Computed values

Sc4C2F3 [P-3m1], sheet, 2 layers / BEEF-vdW / near-Fermi-level density of states (DOS, window half-width ≈ 0.2 eV): 0.322 states/eV per atom
Sr2Cu [I4/mcm, tetragonal] / DFT (PBEsol) / near-Fermi-level density of states (DOS, window half-width ≈ 0.2 eV): 0.840 states/eV per atom